DFT results

Formula & Method & Shortest bond from adsorbate C to surface Ru [Å] & Shortest bond from adsorbate N to surface Ru [Å] & C-H bond length within the adsorbate [Å] & C-N bond length within the adsorbate [Å] & Longest N-H bond length within the adsorbate [Å] \\
\hline
Ru(10$\bar{1}$5) with adsorbed CHNH$_2$ & rev-vdW-DF2 & 2.03 & 2.20 & 1.10 & 1.42 & 1.03 \\